ordered Sc0.125Al0.875N (Cm, No. 8), Pd_{i}, ordered phase of the alloy, optimal growth conditions for incorporation, Pd chemical potential -0.13 eV relative to its elemental reference / r2SCAN with HSE06 band edges (remark: a lower state may be missing; the host itself is unstable; the chemical potentials are unsure; an unsure finite-size correction; not checked against measurements) / formation energy at the VBM for charge state +4: 0.94 eV / formation energy at the VBM for charge state +3: 1.48 eV / formation energy at the VBM for charge state +2: 2.06 eV / formation energy at the VBM for charge state -4: 27.39 eV
ceria (cerium(IV) oxide) (Fm-3m, No. 225), Au_{i}, optimal growth conditions for doping, Au at 0 eV on a chemical-potential scale where the pure element is 0 / r2SCAN with HSE06 band edges (remark: a lower state may be missing; an unsure finite-size correction; not checked against measurements) / formation energy at the VBM for charge state +5: -1.66 eV / formation energy at the VBM for charge state +4: -1.11 eV
Al2SbAs (P-4m2), Pd on Al's site, an ordered alloy, in the growth that favours it most, with chemical potentials relative to the elements of -1.36 eV for Pd and -0.48 eV for Al / r2SCAN+rVV10 with HSE06 band edges (remark: not checked against measurements) / formation energy at the VBM for charge state +1: 2.30 eV / formation energy at the VBM for charge state 0: 2.68 eV / formation energy at the VBM for charge state -1: 3.54 eV / formation energy at the VBM for charge state -2: 4.91 eV / formation energy at the VBM for charge state -3: 7.05 eV / E_form (EF at midgap): 2.68 eV
trigonal yttrium oxyfluoride, Se_{O}, under the most favourable growth conditions for the dopant, Δμ_Se = 0 eV and Δμ_O = -2.71 eV relative to the elemental phases / r2SCAN with HSE06 band edges (remark: an unsure finite-size correction; not checked against measurements) / formation energy at the VBM for charge state +6: -6.75 eV / formation energy at the VBM for charge state +5: -4.60 eV / formation energy at the VBM for charge state +4: -3.83 eV / formation energy at the VBM for charge state +3: -1.56 eV
MgZnSe2 (P-4m2), interstitial Al, an ordered alloy, in the growth that favours it most, with chemical potentials relative to the elements of -0.1 eV for Al / r2SCAN+rVV10 with HSE06 band edges (remark: a lower state may be missing; an unsure finite-size correction; not checked against measurements) / formation energy at the VBM for charge state +3: -2.36 eV / E_form (EF at midgap): 2.06 eV
LiNbO3-type lithium tantalate, Co_{Li}, under the most favourable growth conditions for the dopant, Δμ_Co = 0 eV and Δμ_Li = -2.55 eV relative to the elemental phases / r2SCAN with HSE06 band edges (remark: not converged with the cell's size; a lower state may be missing; not checked against measurements) / formation energy at the VBM for charge state +6: -7.84 eV
ordered Ga0.875Al0.125As (F-43m, No. 216), Ir_{Al}, ordered alloy, under the most favorable growth conditions for the defect, Δμ_Ir = -1.11 eV and Δμ_Al = -0.96 eV relative to the elemental phases / r2SCAN with HSE06 band edges (remark: a lower state may be missing; not checked against measurements) / formation energy at the VBM for charge state +1: 2.25 eV / formation energy at the VBM for charge state 0: 2.93 eV / E_form (EF at midgap): 2.93 eV
ordered Mg0.5Zn0.5O (Pmc21, No. 26), Sb_{Zn}, ordered alloy, under the most favorable growth conditions for the defect, Δμ_Sb = 0 eV and Δμ_Zn = -0.81 eV relative to the elemental phases / r2SCAN with HSE06 band edges (remark: the host itself is unstable; the chemical potentials are unsure; an unsure finite-size correction; not checked against measurements) / formation energy at the VBM for charge state +3: -4.27 eV / formation energy at the VBM for charge state +2: -2.45 eV
ZrSiO4 (I41/amd), interstitial Ru, in the growth that favours it most, with chemical potentials relative to the elements of 0 eV for Ru / r2SCAN with HSE06 band edges (remark: a lower state may be missing; not checked against measurements) / formation energy at the VBM for charge state -4: 29.23 eV / E_form (EF at midgap): 4.83 eV
ordered In0.25Al0.75P (P-43m, No. 215), Rh_{In}, ordered alloy, under the most favorable growth conditions for the defect, Δμ_Rh = -1.3 eV and Δμ_In = -0.3 eV relative to the elemental phases / r2SCAN with HSE06 band edges (remark: the defect may not keep this charge in a larger cell; an unsure finite-size correction; not checked against measurements) / formation energy at the VBM for charge state -3: 9.48 eV
rhombohedral LaAlO3 (R-3c), interstitial Zn, in the growth that favours it most, with chemical potentials relative to the elements of 0 eV for Zn / r2SCAN with HSE06 band edges (remark: a lower state may be missing; the defect may not keep this charge in a larger cell; not checked against measurements) / formation energy at the VBM for charge state -2: 20.00 eV
PZT 50/50 (Pb2ZrTiO6) (R3m, No. 160), Fe_{Pb}, Wyckoff site 3a, coordination number 9 with O ligands, mean distance 2.77 Å, optimal growth conditions for this dopant, elemental-referenced chemical potentials -0.53 eV (Fe) and 0 eV (Pb) / r2SCAN with HSE06 band edges (remark: a lower state may be missing; not checked against measurements) / formation energy at the VBM for charge state +4: -1.31 eV / formation energy at the VBM for charge state +3: -2.01 eV / formation energy at the VBM for charge state +2: -1.65 eV / formation energy at the VBM for charge state +1: -0.67 eV / formation energy at the VBM for charge state 0: 1.33 eV / formation energy at the VBM for charge state -1: 4.32 eV